Simulation summary

## Cs12FeIr3F28 [Immm], (021) surface
r2SCAN results
surface energy: 0.21 J/m²